formula; space group; case; functional; calculated band gap [eV]
triclinic C₄H₆Cl₁₀Si₄; P-1; at 4 GPa; DD-RSH-CAM; 7.82
orthorhombic Si₂CP₄; Aea2; -; rMS-RPBEl; 0.19